We ran r2SCAN on In4PO4I (C2/m) (remark: doubtful: the average over energy may be far from the value at the Fermi level itself, and can even change the other way) and found that its density of states N(E) averaged over approximately EF ± 0.2 eV is 0.258 states/eV per atom.
When B1-molybdenum mononitride (No. 225) is calculated with SevenNet-0 (machine-learned potential), the heat of formation is -0.20 eV per atom. When MoN (phase not stated) is measured, the formation enthalpy is -17 kcal/mol.